Computed values

Crystal; Space group; Functional; Mass per unit volume [g/cm3]; Energy above the convex hull of competing phases [meV per atom]; Cohesion energy [eV/atom]; Electronic DOS g(E_F) [per eV per atom]
Be4C5Sc2; C2/m; r2SCAN; 3.05; 102; 5.88; 0.02